[HSE06 on r2SCAN+rVV10 geometries] layered hexagonal GaN (layers constrained to be planar) with 25% of the cations replaced by Sc atoms that fill adjacent basal planes one after another, unstrained Ga36Sc12N48 supercell (remark: this method missed its lab check): calculated band gap (counting any defect levels) = 2.39 eV
[HSE06 on r2SCAN+rVV10 geometries] wurtzite GaN alloyed with Li and Zr at 4.17% and 8.33% of the cation sites, respectively, stress-free, single Ga42Zr4Li2N48 special quasirandom structure, lowest-barrier path found without constraints for polarization reversal in 48 formula units: calculated band gap (at the transition state) = 2.77 eV
[r2SCAN meta-GGA] Y-doped rocksalt Al0.67Sc0.33N with 8.33% of the cation sites substituted, zero stress, one Al28Sc16Y4N48 special quasirandom structure (SQS) (remark: the same calculation in HSE06 missed its lab check): calculated band gap (counting any defect levels) = 1.43 eV
[r2SCAN meta-GGA] tetragonal (P42/nmc) phase of ZrO2 doped with Al on 6.25% of cation sites, with 1.56% of the O sites vacant for charge compensation, Zr30Al2O63 SQS supercell, one configuration, matched to the polar phase's (111) plane at +2% biaxial strain, own lowest-energy orientation (remark: not checked against measurements; the tetragonal cell is distorted, and is tetragonal only on average): calculated band gap (counting any defect levels) = 4.36 eV